First-principles data

Q: What does rev-vdW-DF2 give for the reaction Ni(dmap)2(g) + 9/2 AlH3(N(CH3)3)(g) → NiAl3(s) + 3/2 AlH2(dmap)(g) + 1/2 Hdmap(g) + 9/2 N(CH3)3(g) + 5 H2(g) (Hdmap: 1-dimethylamino-2-propanol, dmap: 1-dimethylamino-2-propoxide) (remark: this method missed its lab check, putting depositions too far uphill)?
A: The ΔE_el for the reaction is -3.54 eV, the reaction Gibbs energy at 200 °C with all gaseous species at partial pressures of 1 bar is -7.48 eV, the reaction Gibbs energy at 300 °C with all gaseous species at partial pressures of 1 bar is -8.24 eV and the reaction Gibbs energy at 400 °C with all gaseous species at partial pressures of 1 bar is -9.02 eV.

Task: estimate the r2SCAN ΔSCF on r2SCAN+rVV10 geometries result for a B atom (bonded to 4 H and B; 1.8 Å above the adsorbate-free surface's top heavy atom) of intact adsorbed B2H6 on clean β-Si3N4(0001) slab (adsorbed at an areal density of 0.67/nm²) (remark: its lab check passed, but had no case like this; the surface is metastable, as it has a lower form; at best metastable, as a reacted form is lower).
Answer: BE(B 1s) relative to E_vac of the surface prior to adsorption (single-line experimental calibration) 196.89 eV

Task: estimate the r2SCAN+rVV10 result for a shorted FeCAP made of (001)-oriented Pca21 HfO2 and (111)-oriented, nitrogen-terminated HfN electrodes (monodomain film of 8 cation layers, rocksalt HfN electrodes strained to the film lattice, sharp interfaces, P relative to cubic fluorite) (remark: not checked against measurements).
Answer: mean cation–anion relative polar displacement along the plane normal in the bulk 0.29 Å

Q: What does r2SCAN+rVV10 with HSE06 band edges + a polaron self-interaction correction give for Ge on Te's site in zinc-blende CdTe (space group F-43m) (in the growth that favours it most, with chemical potentials relative to the elements of 0 eV for Ge and -1.03 eV for Te) (remark: not checked against measurements)?
A: The charge-state -1 formation energy (E_F at the VB maximum) is 2.91 eV and the formation energy with the Fermi level at midgap is 2.12 eV.

Task: estimate the TASK on r2SCAN+rVV10 geometries result for γ-InSe (R3m) with Br on 2% of the Se sites (3.4×10²⁰ cm⁻³) (bulk layered crystal, periodic array of neutral dopants, site beside 3 In (in its layer's upper half, along z), at the undoped r2SCAN+rVV10 lattice, site symmetry 3m, no spin-orbit coupling) (remark: not checked against measurements; another form is close in energy, and other methods may prefer it; the sampled k-points may miss some valleys).
Answer: Fermi level relative to the conduction band minimum of the undoped host at the same electron concentration with a jellium background 0.628 eV

Task: estimate the RPBE//r2SCAN+rVV10 result for Si0.5Ge0.5(100)-(2×1), with one Cl on each dimer atom, after adsorbing 13.1 O per nm² (1.23 nm² cell) (remark: a rebuilt layer, which a real surface needn't reach; one random arrangement of the alloy; r2SCAN+rVV10 missed its lab check on level shifts).
Answer: vacuum level shift relative to the unmodified surface, referenced to the electrostatic potential deep in the slab -0.20 eV

Task: estimate the DD-PBE0 on HSE06 geometries result for a nearest-neighbor V_O–Si_Y pair in C-type Y2O3 (charge 0, spin 1/2, on the Y site with 6 O at a mean 2.28 Å, about C1 symmetry, nucleus: Y with 5 O at 2.14 to 2.36 Å, 3.83 Å from the atom with the most spin) (remark: this charge is never the stable one; the isotropic part lacks core polarization).
Answer: A_iso(⁸⁹Y) -10.6 MHz and axial component b of the ⁸⁹Y hyperfine tensor (where A∥ = a + 2b) -1.35 MHz

Q: What does PBEsol (partly with r2SCAN force constants) + T-matrix and Boltzmann transport give for Ta on Al's site in zinc-blende AlP (space group F-43m) (charge +2, no free-carrier scattering) (remark: the same calculation in r2SCAN missed its lab check on dopants that give free carriers; the defect's scattering is probably a little low; from a small supercell, whose images affect the defect strongly)?
A: The defect concentration at which κ_latt(300 K) is 10% below its defect-free value is 1.2e+18 cm^-3 and the defect concentration at which κ_latt(300 K) is 50% below its defect-free value is 3.4e+19 cm^-3.

Task: estimate the optB88-vdW//rev-vdW-DF2 result for the reaction Hf(N(CH3)2)3N* + H* → Hf(N(CH3)2)2N* + HN(CH3)2* on Hf/N-terminated HfN(100) (remark: the same calculation in rev-vdW-DF2 missed its lab check; a much lower path may exist).
Answer: energy barrier measured from the isolated adsorbed reactants 2.33 eV

Task: estimate the PBE0-D3(BJ)//ωB97X-D3(BJ) result for the initial complex formed between Rh(CH3O)Cl2 and CH3OH in the gas phase before protolytic cleavage to Rh(CH3O)2Cl and HCl (multiplicity = 1) (remark: not checked against measurements).
Answer: ΔH(298 K) relative to separated reactants -76.7 kJ mol⁻¹

Task: estimate the DD-PBE0 on HSE06 geometries result for interstitial Ca in diamond cubic Si (space group Fd-3m) (charge 0, spin 1, about C3v symmetry, nucleus: Si with 4 Si at 2.35 to 2.36 Å, 5.99 Å from the atom with the most spin, mean of 3 alike) (remark: probably depends on the cell's size).
Answer: site spin magnetisation (Voronoi-cell integration) 0.008 electrons

Q: What does B2GP-PLYP-D3(BJ)//ωB97X-D3(BJ) give for the gas-phase dissociative ionization e⁻ + Ge(dmae)2 → Ge(dmae) + dmae⁺ (rearranged) + 2 e⁻ (dmae: 2-dimethylaminoethoxo) (remark: not checked against measurements)?
A: The thermochemical threshold E_th(0 K) is 8.81 eV.

Q: What does PBEsol + harmonic transition-state theory on rescaled r2SCAN geometries and vibrations give for P migration by the interstitial mechanism in NiSi (space group Pnma) (at rest P takes a site of Si and pushes that atom out, in the slowest direction, along [001]) (remark: not checked against measurements; the lowest interstitial has a host atom off its site, which may take a high barrier to reach; in the undisturbed crystal it would dissolve less, bind to vacancies much more strongly and perhaps move faster; one saddle of the network is mostly a move of host atoms, with an assumed prefactor; most of the impurity would be trapped at vacancies, so a measured diffusivity would be lower; reaching this path from the most stable site may cost more)?
A: The log10 diffusivity (m²/s, T = 100 °C) is -30.5, the log10 diffusivity (m²/s, T = 400 °C) is -19.9, the log10 diffusivity (m²/s, T = 800 °C) is -15.1, the diffusion activation energy Q (from the slope of the Arrhenius plot at 400 °C) is 1.75 eV and the base-10 logarithm of the Arrhenius prefactor for diffusion in m²/s at 400 °C is -6.8.

Task: estimate the TASK on r2SCAN geometries result for bulk AlAs (F-43m) in which 1.56% of the aluminum sites are occupied by tin (impurity density 3.4×10²⁰ cm⁻³) (regularly spaced neutral dopants, constrained to the pristine r2SCAN cell, no SO coupling) (remark: the same calculation in HSE06 missed its lab check; dopant states pin the Fermi level, so the carrier count is an estimate).
Answer: E_F − E_VBM 2.521 eV

Q: What does harmonic transition-state theory on optB88-vdW//rev-vdW-DF2 give for the dissociation of SiCl2N(C(CH3)(NCH3))(CH3)* into SiClN(C(CH3)(NCH3))(CH3)* and Cl* on Co/Si-terminated CoSi2(110) (remark: the same calculation in rev-vdW-DF2 missed its lab check on barriers)?
A: The log10 of the rate constant of the forward reaction in s⁻¹ at 200 °C is 10.8, the log10 of the rate constant of the forward reaction in s⁻¹ at 300 °C is 11.2, the log10 of the rate constant of the forward reaction in s⁻¹ at 400 °C is 11.5 and the log10 k_b (s⁻¹ per site, unit coverages) at 300 °C is 9.8.

Task: estimate the r2SCAN on HSE06 geometries result for Li on Ga's site next to Sn on Ga's site in β-Ga2O3 (space group C2/m) (charge +1, spin 1, on the Ga site with 4 O at a mean 1.84 Å and the Ga site with 6 O at a mean 2.00 Å, about Cs symmetry, nucleus: Sn with 6 O at 2.01 to 2.12 Å, part of the defect, 4.49 Å from the atom with the most spin) (remark: the isotropic part lacks core polarization).
Answer: Fermi contact term of the ¹¹⁹Sn hyperfine interaction 5.73 MHz and ¹¹⁹Sn dipolar hyperfine coupling T (A∥ = a_iso + 2T) -0.15 MHz

Q: What does HSE06 give for H at an interstitial site in amorphous In-Sn oxide (In:Sn = 9:1 at. ratio) (N = 153 atoms, sample 1) (remark: a learned potential made the glass; the activation energy is too high, to judge by measurements on In-Ga-Zn oxides)?
A: The long-range migration enthalpy E_m from the ground-state site, q = +1 is 1.44 eV.

Task: estimate the r2SCAN result for an O vacancy with added N near the interface of amorphous HfO2 on amorphous SiO2 (2.0 Å into the amorphous HfO2 from interface 1) (remark: one site in one model; a metastable level in HSE06; the glass itself may hold the carrier; the same calculation in HSE06 missed its lab check).
Answer: thermodynamic transition level ε(+2/+1) relative to the valence band maximum of amorphous HfO2 0.85 eV, thermodynamic transition level ε(+1/0) relative to the valence band maximum of amorphous HfO2 0.76 eV and thermodynamic transition level ε(0/-1) relative to the valence band maximum of amorphous HfO2 0.52 eV

Task: estimate the ωB97M-V/SMD//B3LYP-D4 result for the aqueous cleavage of the Si-Si bond of Si(SiH3)(OH)2-SiH3 (a cluster model of silicon) by OH⁻ (4 further explicit waters, etchant at 1 mol/L, associative path) (remark: this method missed its lab check; the change with temperature is unreliable).
Answer: Gibbs free energy of activation ΔG‡ at 80 °C for the greatest climb from the reactants or any previously reached minimum 54.7 kJ mol⁻¹ and log10 k (Eyring, per bond, k in s⁻¹, 80 °C, 1 M etchant) 4.8

Q: What does PBEsol give for Al3Ti (space group I4/mmm, #139) (D0₂₂-type, tensile strain along [001] with all other stress components relaxed) (remark: not checked against measurements; in r2SCAN an instability sets in before the peak)?
A: The engineering strain at the peak of the tensile stress–strain curve is 27.5 %.

Task: estimate the HSE06 on r2SCAN geometries result for an O atom (bonded to 3 Ga; 2.77 Å from the defect) at an O vacancy holding one H (charge +1; as H on metal; the missing O was bonded to 3 Ga; nearest metals Ga at 1.9 Å, Ga at 2.0 Å, Ga at 2.3 Å, Ga at 3.4 Å and Ga at 3.4 Å) in a-Ga-Zn-O (cation ratio Ga:Zn = 5:1) (remark: such values missed their lab check; a learned potential made the glass).
Answer: C_Q(¹⁷O) 5.31 MHz

Q: What does RPBE ΔSCF on r2SCAN+rVV10 geometries give for a Cl atom (bonded to P, and to Ru of the surface; one of 2 alike) of intact adsorbed PCl3 on bare Ru(0001) (coverage 0.99 per nm²) (remark: its lab check passed, but had no case like this; at best metastable, as a reacted form is lower)?
A: The BE(Cl 2p3/2) relative to the Fermi edge with single-line experimental calibration is 198.97 eV.

Q: What does r2SCAN ΔSCF give for an O atom (bonded to 2 Hf at 2.00 to 2.07 Å and 1 Mo at 2.20 Å; 2.8 Å from the defect's centre; 2.0 Å into the monoclinic HfO2(010) from the electrode's outer plane) at Si on Mo's site (0.4 Å into the electrode from the electrode's outer plane) in a stack of monoclinic HfO2(010) between Mo(110) electrodes with 5.6 more O per nm² (remark: atoms' shifts narrowly missed their lab check; one small model of the interface; includes a wider rearrangement of the stack; the oxide's binding energies are probably too high)?
A: The O 1s XPS peak position in binding energy (E_F = 0, calibrated to one measured peak) is 530.10 eV.

Q: What does HSE06 give for Os on In's site in bixbyite In2O3 (space group Ia-3) (on the In site with 6 O neighbours at a mean 2.18 Å, net spin 3 μB at charge +2 and 2 μB at charge +1) (remark: such barriers missed their lab check, and real ones can be far lower)?
A: The classical barrier for electron capture at charge state +2 (configuration-coordinate diagram) is 0.02 eV and the Marcus electron-capture barrier, q = +2 is 0.03 eV.

Task: estimate the r2SCAN result for Si2N2O (space group Cmc21) (sinoite structure, axes c < b < a, in tension along [010], other stresses relaxed) (remark: this method missed its lab check).
Answer: ideal tensile strength σ_ideal at the first Cauchy stress maximum 53.1 GPa and ideal strength to Young's modulus ratio 0.233

Task: estimate the r2SCAN on HSE06 geometries result for a nearest-neighbor La_Al–C_O pair in α-Al2O3 (space group R-3c, #167) (charge -1, spin 1/2, about C1 symmetry, nucleus: Al with 5 O at 1.88 to 2.06 Å and 1 C at 1.89 Å, 1.89 Å from the atom with the most spin) (remark: the isotropic part lacks core polarization).
Answer: isotropic hyperfine parameter a for ²⁷Al -41.2 MHz and ²⁷Al dipolar hyperfine coupling b (A_∥ = a_iso + 2b) 1.86 MHz

Q: What does HISS give for a germanium vacancy close to the interface between SiO2 and Si0.5Ge0.5(001) strained to the Si lattice constant (z = 2.1 Å into Si0.5Ge0.5, with z = 0 at interface 1, site surrounded by 2 Ge and 2 Si nearest neighbours) (remark: one site in one model; shallow levels aren't counted; the defect moves or rebonds away from this site; includes a wider rearrangement of the stack; the carrier is trapped on other atoms nearby; its rebonding leaves an atom further out short of a bond)?
A: The thermodynamically stable charge state for E_F at the Si0.5Ge0.5 valence band maximum is 0.00 e and the stable charge q at the Si0.5Ge0.5 conduction-band edge Fermi level position is -2 e.

Task: estimate the r2SCAN+rVV10 result for the reaction OH* + H* → O* + H2(g) (elimination from an adsorbed fragment; the group's H leaves with the other site's H, and its O atom bonds to that site) at two neighbouring top atoms (Al-OH and Al-H) on otherwise H-covered AlN(0001) (H on three top atoms in four, 1.00 nm² cell) (remark: not checked against measurements; the surface rearranged as it relaxed).
Answer: activation energy from the start of the reaction path 0.73 eV and reverse barrier from the adsorbed products 0.39 eV

Task: estimate the ωB97X-D3(BJ) result for the TS of the ligand exchange TaH3(CH3O)2(g) + AlH3(g) → TaH4(CH3O)(g) + AlH2(CH3O)(g) (singlet pathway).
Answer: absolute frequency of the imaginary mode 273 1/cm, bond length d_Ta–Al of the additional bond between the two reacting species 2.76 Å, Mayer bond order of the additional Ta–Al bond between the two reactants 0.35, bond length d_H–Al of the additional bond between the two reacting species 1.89 Å, Mayer bond order of the additional H–Al bond between the two reactants 0.30 and Hirshfeld partial charge summed over the first reactant's atoms 0.09 e

Task: estimate the HISS result for Ni_La in hexagonal La2O3 (net spin moment: 6 μB for charge +3, 5 μB for charge +2) (remark: the same atoms are lower as another defect; the spin is unsure; such values missed their lab check).
Answer: vertical emission energy for radiative electron capture at charge state +3 3.65 eV

Task: estimate the r2SCAN with semicore states result for a Ga atom (bonded to 5 O at 1.88 to 2.21 Å) in a-Ga-Zn-O (cation ratio Ga:Zn = 2:1) (melt-quench model no. 4, without defects) (remark: such values missed their lab check; a learned potential made the glass).
Answer: ⁷¹Ga C_Q -13.3 MHz

Q: What does rev-vdW-DF2 give for the band of the in-plane vibration of H bonded to three Mo (mixed with the up-and-down vibration of H bonded to three Mo; the higher in wavenumber of 2 such; 2 modes per cell) at the reacting site after the step H2 → H* + H* (H2 dissociates at a bond to H) on Mo(110), with half a layer of O in threefold hollows (2×1) (1.1 nm² cell) (remark: not checked against measurements; the product may have lower forms)?
A: The IR intensity per cell from the dynamic dipole normal to the surface is 1.6 km/mol.